Calculated properties

Task: estimate the r2SCAN result for Hf2NbC2 [C2/c, No. 15].
Answer: average Bader charge of Hf 1.56 e, average Bader charge of Nb 1.19 e and average Bader charge of C -2.15 e

Q: What does r²SCAN+rVV10 give for RbAg2IBr2 [P21/m]?
A: The average Bader charge of Rb is 0.86 e, the average Bader charge of Ag is 0.36 e, the average Bader charge of I is -0.35 e and the average Bader charge of Br is -0.62 e.

Q: What does r²SCAN+rVV10 give for C11H14N4O7 [P-1]?
A: The average Bader charge of C is 0.23 e, the average Bader charge of H is 0.13 e, the average Bader charge of O is -0.60 e and the average Bader charge of N is -0.02 e.

Task: estimate the r²SCAN+U result for RbK2PuI6 [R3, No. 146].
Answer: average Bader charge of Rb 0.84 e, average Bader charge of K 0.85 e, average Bader charge of Pu 1.83 e and average Bader charge of I -0.73 e

Task: estimate the r²SCAN+rVV10 result for Fr3KH4 [Cmmm, No. 65].
Answer: average Bader charge of Fr 0.75 e, average Bader charge of K 0.81 e and average Bader charge of H -0.76 e

Task: estimate the r²SCAN+U result for PbCrF5 [C2/c, No. 15].
Answer: average Bader charge of Pb 1.66 e, average Bader charge of Cr 2.08 e and average Bader charge of F -0.75 e

Task: estimate the r2SCAN result for Ti3WIr2 [P4/mmm].
Answer: average Bader charge of Ti 1.42 e, average Bader charge of W -1.10 e and average Bader charge of Ir -1.59 e

Q: What does r2SCAN give for LaMgGeF [P4/nmm, No. 129]?
A: The average Bader charge of La is 1.87 e, the average Bader charge of Mg is 1.51 e, the average Bader charge of Ge is -2.52 e and the average Bader charge of F is -0.85 e.

Q: What does r2SCAN give for Ti3O3N2 [Cm]?
A: The average Bader charge of Ti is 2.23 e, the average Bader charge of O is -1.22 e and the average Bader charge of N is -1.51 e.

Task: estimate the r2SCAN result for Y6RhS5 [C2/m].
Answer: average Bader charge of Y 1.75 e, average Bader charge of Rh -2.35 e and average Bader charge of S -1.63 e

Task: estimate the r2SCAN result for Ti2CN [P4/mmm, No. 123].
Answer: average Bader charge of Ti 1.83 e, average Bader charge of C -1.88 e and average Bader charge of N -1.78 e

Task: estimate the r²SCAN+rVV10 result for C4H12N2O9SU [C2/m, No. 12].
Answer: average Bader charge of N -0.08 e, average Bader charge of H 0.09 e, average Bader charge of U 3.11 e, average Bader charge of C 0.24 e, average Bader charge of O -1.00 e and average Bader charge of S 4.09 e

Q: What does r2SCAN give for CrPd2Cu2 [C2/m, No. 12]?
A: The average Bader charge of Cr is 0.92 e, the average Bader charge of Pd is -0.49 e and the average Bader charge of Cu is 0.03 e.

Task: estimate the r2SCAN result for Y5GaS5 [C2/m].
Answer: average Bader charge of Y 1.86 e, average Bader charge of Ga -2.03 e and average Bader charge of S -1.45 e

Q: What does r²SCAN+rVV10 give for C14H20CuN10O8 [P-1, No. 2]?
A: The average Bader charge of Cu is 1.21 e, the average Bader charge of C is 0.36 e, the average Bader charge of O is -0.76 e, the average Bader charge of N is -0.49 e and the average Bader charge of H is 0.24 e.

Q: What does r²SCAN+U give for CaMn(SO4)2 [C2/m, No. 12]?
A: The average Bader charge of Ca is 1.70 e, the average Bader charge of Mn is 1.65 e, the average Bader charge of S is 4.10 e and the average Bader charge of O is -1.44 e.

Q: What does r2SCAN give for Y2ScPtGa3Ge2 [Amm2, No. 38]?
A: The average Bader charge of Y is 1.62 e, the average Bader charge of Sc is 1.53 e, the average Bader charge of Pt is -1.70 e, the average Bader charge of Ga is -0.02 e and the average Bader charge of Ge is -1.50 e.

Q: What does r2SCAN give for Ni3CuC [Pm-3m, No. 221]?
A: The average Bader charge of Ni is 0.32 e, the average Bader charge of Cu is 0.09 e and the average Bader charge of C is -1.04 e.

Task: estimate the r2SCAN result for KNaPdF6 [P312].
Answer: average Bader charge of K 0.93 e, average Bader charge of Na 0.91 e, average Bader charge of Pd 1.90 e and average Bader charge of F -0.62 e

Task: estimate the r2SCAN result for La3MgSn12 [P4/mmm, No. 123].
Answer: average Bader charge of La 1.34 e, average Bader charge of Mg 1.52 e and average Bader charge of Sn -0.46 e

Q: What does r2SCAN give for Sr2Ag3InSn4 [P-4m2]?
A: The average Bader charge of Sr is 1.42 e, the average Bader charge of Ag is -0.53 e, the average Bader charge of In is 0.12 e and the average Bader charge of Sn is -0.35 e.

Q: What does r2SCAN give for LaIrSn [P-62m, No. 189]?
A: The average Bader charge of La is 1.46 e, the average Bader charge of Ir is -1.55 e and the average Bader charge of Sn is 0.09 e.

Q: What does r2SCAN give for Sr4InSn3 [Pmm2, No. 25]?
A: The average Bader charge of Sr is 1.34 e, the average Bader charge of In is -1.20 e and the average Bader charge of Sn is -1.39 e.

Task: estimate the r2SCAN result for YGa2Si [P4/mmm, No. 123].
Answer: average Bader charge of Y 1.52 e, average Bader charge of Ga -0.34 e and average Bader charge of Si -0.85 e